| crystal | symmetry | method | heat of formation [eV/atom] |
|---|---|---|---|
| Na2CePuBr8 | P2/m | r²SCAN+U | -2.0 |